Computed values

With PET-OMat-S (machine-learned potential), we obtain for Al incorporated on the Si sublattice (Al_Si) in Cr3Si-type Mo3Si (sublattice concentration 1/8) a substitution energy of 0.34 eV.

Calculations on As incorporated on the Se sublattice (As_Se) (site 3 of 5) in trigonal WMo3S3Se5 (P3m1, trigonal) (20% As-doped) with HSE06 (remark: doubtful) yield a total spin moment per cell of 0.119 Bohr magnetons and a highest spin magnetic moment among all atomic sites of 0.078 Bohr magnetons.

Calculations on orthorhombic RuNi2Al3 (Cmmm, orthorhombic) with r2SCAN yield a N(E) within ~0.2 eV of E_F of 0.443 states/eV per atom.

With PBE+D3(BJ), we obtain for a 2D sheet of monoclinic TaMoSe4 (Cm, monoclinic) (1L) a cleavage energy of 0.62 J m-2.

Calculations on α-CdSO4(100) (film thickness 13.1 Å) with r2SCAN+D4 yield a CBM depth below vacuum of 4.58 eV.

Calculations on Sn incorporated on the Al sublattice (Sn_Al) (site 4 of 5) in tetragonal Nb2Rh5Cu2Al5 (P4mm, tetragonal) (10% Sn-doped) with PBEsol (remark: doubtful: the average over energy may be far from the value at the Fermi level itself, and can even change the other way) yield a N(E) within ~0.4 eV of E_F of 0.439 states/eV per atom.

Calculations on trigonal AlBNP(11-20) (P3m1, trigonal) (film thickness 9.5 Å) with rev-vdW-DF2 yield a CBM depth below vacuum of 3.66 eV.

With PBEsol, we obtain for Sb incorporated on the S sublattice (Sb_S) in a sheet of Nb2CS2 (25% Sb-doped) a N(E) within ~0.4 eV of E_F of 0.325 states/eV per atom.

With r2SCAN, we obtain for Sn substituting for As (site 3 of 3) in Ga2AsSb (Pmm2) (16.7% Sn) a unit-cell edge length a of 4.190 Å, a length of lattice vector b of 4.189 Å, a cell length c of 17.92 Å, an average nearest-neighbor distance at the 4-coordinate dopant site of 2.610 Å and a ΔV/V (per-atom volumes) of 1.949 %.

Calculations on rhombohedral ordered AlP0.75As0.25(11-20) (R3m, rhombohedral) (film thickness 7.9 Å) with HSE06+D3(BJ) yield a calculated direct band gap of 2.285 eV.

Calculations on orthorhombic Mg3ZnSO3 (Amm2, orthorhombic) with PBEsol yield an average distance d_avg from S to the 6 nearest atoms of 2.359 Å.

With LDA, we obtain for rhombohedral FeCo3Si4 (R3, rhombohedral) a magnetization M of 0.08 μB/atom.